Simulation summary

GGA-PBEsol predicts that the magnesium cadmium selenide MgCdSe$_{2}$ in P4/mmm has an enthalpy of formation of -0.85 eV atom⁻¹.